First-principles data

When BiNiO$_4$ [I4$_1$md, No. 109] is calculated with r2SCAN+U, the rigidity modulus is 57 GPa and the modulus of elasticity in tension is 152 GPa.

We ran DFT-r2SCAN on Na$_5$Cr$_3$O$_6$ [R$\bar{3}$m, No. 166] and found that its net magnetization is 0.00 μB per atom.

When Ti$_5$Sn$_2$H$_8$ [P4/mmm, No. 123] is calculated with DFT-r2SCAN (remark: the magnetic order is undecided), the largest site-resolved magnetic moment is 0.23 μB, the saturation magnetisation μ_0M_s is 0.00 T, the modulus of the electron spin polarization P(E$_F$) is 0.00 % and the energy of the lowest non-ferromagnetic order relative to the ferromagnetic state is -2 meV per magnetic atom.

When rock salt AgCl [Fm$\bar{3}$m, No. 225] is calculated with DFT-r2SCAN, the ΔE$_f$ is -0.64 eV/atom. As measured, it has a formation enthalpy of -127 kJ/mol, or -0.6581 eV/atom (cubic, 298 K).

When YAgO$_2$ [R$\bar{3}$m, No. 166] (wavelength: 193) is calculated with HSE06 with independent particles, at long wavelengths, the zero-frequency refractive index n(0) from HSE06 bands in the IPA is 2.01 and the static birefringence Δn (HSE06, IPA) is 0.063.

When the (201) surface of ZrSn2Se4 [C2/m] is calculated with r2SCAN+rVV10, the γ$_{surf}$ is 0.22 J/m2.

We ran DFT-r2SCAN on the (10-11) surface of ScGa3S6 [P31] and found that its γ$_{surf}$ is 0.52 J/m2.

When Li$_2$ScZr$_4$Se$_8$ [C2/m, No. 12] is calculated with DFT-r2SCAN, the ΔE$_f$ is -1.58 eV/atom.